LaSc2NO2 (P-3m1), (11-20) surface, 4.8 Å film; DFT-r2SCAN; work function Φ: 2.51 eV
CaAl2SiO6 (Cc, No. 9), Al-site Zn (Zn(Al)) (4-fold site), substitution level 1/8; MACE-MPA-0 (machine-learned potential); ΔE_sub: 5.50 eV
TaRu3IrCo3 (P-4m2), neutral Ir vacancy, 32-atom cell; r²SCAN+rVV10; electronic density of states near the Fermi level (within about 0.4 eV): 1.189 states/eV per atom
CuCdGaS3 (Cm, No. 8), (010)-oriented surface, slab thickness = 5.7 Å; DFT-PBEsol; computed band gap: 1.17 eV
In4Al3PAs6 (R3m, No. 160), neutral In self-interstitial (In(i)), 42-site supercell; DFT (LDA); computed occupied-unoccupied gap: 0.000 eV
In3Te (R-3m, No. 166); DFT-r2SCAN; ΔEf: -0.18 eV atom⁻¹
MgRh4ZnGa2 (P4/mmm); DFT-r2SCAN; electronic density of states near the Fermi level (within about 0.4 eV): 0.300 states/eV per atom
CaB4 (Pnma, No. 62); MACE-MPA-0 (machine-learned potential); Debye temperature derived from elastic moduli: 926.6 K
B-Ta2O5 (C2/c, No. 15), Ta-site Na (Na(Ta)), substitution level 1/8; SevenNet-0 (machine-learned potential); ΔE_sub: 10.81 eV
A15 Nb3Al (Pm-3n), W substituting for Al, 1 in 8; DFT-HSE06; ΔE_sub: 0.18 eV
Ba2SeH2 (P-3m1, No. 164), (10-11)-oriented surface, slab thickness = 13.9 Å; DFT-HSE06; E_vac − E_CBM: 0.69 eV
IrRhNi2Al4, (11-20)-oriented slab, roughly 8 Å in thickness, a {110} face of the cubic parent, outermost aluminum substituted with gallium; N12; work function Φ: 4.53 eV
BaAgCuSb2 (P4/nmm, No. 129); DFT-r2SCAN; electronic density of states near the Fermi level (within about 0.2 eV): 0.364 states/eV per atom
CrTiZrN3 (I4mm, No. 107); HSE12; magnetic moment per atom: 0.48 μB per atom
NbVO5 (C2, No. 5), neutral O vacancy (Vac(O)) (site 1 of 6), 28-atom cell, μi = μi(pure element); vdW-DF2; defect formation energy: 5.01 eV
YbPd2Si2 (I4/mmm, No. 139), neutral Yb vacancy (V(Yb)), 25-atom cell, μi = μi(pure element); DFT-r2SCAN; defect formation energy: 3.99 eV
Bi3GaO6 (P21/c, No. 14); DSH; computed widest DOS gap near the Fermi level EF: 3.450 eV; computed occupied-unoccupied gap: 3.450 eV
Cd2SnPbAs2Sb2 (P1, No. 1); DFT-PBEsol; mean atomic volume: 31.8 Å³/atom
NiGaSn (F-43m, No. 216), neutral O interstitial (O(i)), 24-site supercell; DFT-PBEsol; electronic density of states near the Fermi level (within about 0.4 eV): 0.414 states/eV per atom
Ag2SbAlTe4 (I-4, No. 82), Ag-site Pb (Pb(Ag)) (site 2 of 2), substitution level 1/10; DFT-PBEsol (remark: doubtful); ΔE_sub: 0.72 eV
A15 V3Co, Co-site Au (Au(Co)), substitution level 1/8; DFT-r2SCAN; lattice parameter a: 4.646 Å; average distance from the dopant site to its 12 nearest neighbors: 2.671 Å; relative change in volume per atom: 1.979 %
SrMg2SnSi (I4mm, No. 107), (100)-oriented surface, slab thickness = 9.2 Å; DFT-PBEsol; work function Φ: 3.41 eV
Li6UO6 (R-3m, No. 166), (10-11)-oriented surface, slab thickness = 15.5 Å; HISS+SOC; computed band gap: 4.76 eV
BaMnGa3 (P4/mmm), Ge substituting for Ga, 1 in 18; DFT-r2SCAN (remark: doubtful); ΔE_sub: -0.12 eV